{"formula": "orthorhombic Bi2SiO5", "sg": "Cmc21", "xc": "a photodiode's simulation (drift-diffusion, with HSE06's gap and AMSET on r2SCAN's bands)", "photodiode bandwidth [GHz]": 2.43, "bandwidth-efficiency product [GHz]": 2.43, "saturation current density [A/cm²]": 716.5, "quantum efficiency at 193 nm [%]": 100}